When BaCuAlSi2 (I-4m2, #119) (uniaxially strained by +1.6% along [001]) is calculated with r2SCAN, the mean ε_trans is -0.443 %.